MnPdNi2 (I4/mmm) was studied in SevenNet-0 (machine-learned potential), where its lowest optical phonon frequency at Γ (imaginary shown as negative) equals 109.1 cm⁻¹.

Within MACE-MPA-0 (machine-learned potential), Mg6S2Se3Te (P3m1) is found to have a lowest optical phonon frequency at Γ (imaginary shown as negative) of 29.47 cm⁻¹.

Ge5Si (P3m1) (+2.25% biaxial strain in the (11-20) plane) was studied in DFT (PBEsol), where its lowest optical phonon frequency at Γ (imaginary shown as negative) equals 54.67 cm⁻¹.

Within MACE-MPA-0 (machine-learned potential), PbPd3Se4 (Pmmm) is found to have a lowest optical phonon frequency at Γ (imaginary shown as negative) of -39.83 cm⁻¹.

CoNi3 (R-3m) was studied in PET-OMat-S (machine-learned potential), where its lowest optical phonon frequency at Γ (imaginary shown as negative) equals 105.6 cm⁻¹.

wurtzite aluminum arsenide (+1.5% uniaxial strain parallel to [1-100]) was studied in DFT-LDA, where its lowest optical phonon frequency at Γ (imaginary shown as negative) equals 67.70 cm⁻¹, its average electronic part of the relative permittivity equals 9.515 and its orientationally averaged refractive index in the long-wavelength limit equals 3.085. Experimentally, unstrained AlAs (F-43m) has a refractive index of 3.2 (300 K). Experimentally, unstrained AlAs (zinc-blende, F-43m) has an electronic permittivity of 8.2.

Within DFT (PBE), KLaCr2O6 (P4/mmm) (under an applied pressure of 2 GPa) is found to have a lowest optical phonon frequency at Γ (imaginary shown as negative) of 101.0 cm⁻¹.

Within PET-OMat-S (machine-learned potential), AuCuBi (P4/nmm) (remark: doubtful: it relaxed to a cell whose proportions differ from the given one's by over 8%) is found to have a lowest optical phonon frequency at Γ (imaginary shown as negative) of 52.00 cm⁻¹.

Within DFT (PBE), SrCaF4 (R-3m) (+3% biaxial strain in the (0001) plane, other dimensions held) is found to have a lowest optical phonon frequency at Γ (imaginary shown as negative) of 110.5 cm⁻¹.

Within DFT (PBE), TiAgAl2 (P4/mmm) (under an applied pressure of 1.5 GPa) is found to have a lowest optical phonon frequency at Γ (imaginary shown as negative) of 146.3 cm⁻¹.

Within DFT (PBE), silver chromium diselenide (AgCrSe2) (R3m) ((0001)-plane biaxial strain: -0.5%) is found to have a lowest optical phonon frequency at Γ (imaginary shown as negative) of 40.63 cm⁻¹.

In2SeS (R3m) was studied in PBE+D3, where its lowest optical phonon frequency at Γ (imaginary shown as negative) equals 42.50 cm⁻¹.

GaBN2 (Pmm2) was studied in MACE-MPA-0+D3(BJ) (machine-learned potential), where its lowest optical phonon frequency at Γ (imaginary shown as negative) equals -56.71 cm⁻¹.

Within PET-OMat-S (machine-learned potential), InGa2PAs2 (P3m1) (+3% strain along [11-20], no Poisson relaxation) is found to have a lowest optical phonon frequency at Γ (imaginary shown as negative) of 45.45 cm⁻¹.

Within DFT (PBEsol), lonsdaleite (carbon) is found to have a lowest optical phonon frequency at Γ (imaginary shown as negative) of 521.9 cm⁻¹.

wurtzite gallium nitride was studied in DFT (PBEsol), where its lowest optical phonon frequency at Γ (imaginary shown as negative) equals 136.4 cm⁻¹, its average electronic part of the relative permittivity equals 5.901 and its orientationally averaged refractive index in the long-wavelength limit equals 2.429. In experiments on it, the electronic permittivity is 5.47 and the refractive index is 2.29 (wurtzite, at 1240 nm).

ordered Sn0.5Ge0.5Te (R-3m) ((0001)-plane biaxial strain: +2.4%) was studied in DFT (PBEsol), where its lowest optical phonon frequency at Γ (imaginary shown as negative) equals -61.71 cm⁻¹.

B2 AlRu (Pm-3m) (-2% uniaxial strain along [111]) was studied in DFT-LDA, where its lowest optical phonon frequency at Γ (imaginary shown as negative) equals 315.4 cm⁻¹.

Within DFT (PBE), ZrTaN2 (P-6m2) is found to have a lowest optical phonon frequency at Γ (imaginary shown as negative) of 135.4 cm⁻¹.

2H delafossite copper indium oxide ((0001)-plane biaxial strain: +2.4%) was studied in r2SCAN+D3(BJ), where its lowest optical phonon frequency at Γ (imaginary shown as negative) equals 34.44 cm⁻¹.

MgCd2ZnS4 (Pmmm) was studied in DFT (PBE), where its lowest optical phonon frequency at Γ (imaginary shown as negative) equals -88.86 cm⁻¹.

ordered Cd0.6Hg0.4S0.6Se0.4 (R3m) (-1.5% biaxial (0001) strain at constant perpendicular cell length) was studied in PET-MAD-S 1.6+D3(BJ) (machine-learned potential), where its lowest optical phonon frequency at Γ (imaginary shown as negative) equals 14.20 cm⁻¹.

AgCu2In (F-43m) was studied in MACE-MPA-0 (machine-learned potential), where its lowest optical phonon frequency at Γ (imaginary shown as negative) equals 102.6 cm⁻¹.

Within PET-OMat-S (machine-learned potential), CrMoN2 (Pmm2) is found to have a lowest optical phonon frequency at Γ (imaginary shown as negative) of 160.6 cm⁻¹.